DFT results

SrPbI<sub>4</sub> in P2/c
functional: HSE06
theoretical direct band gap: 3.62 eV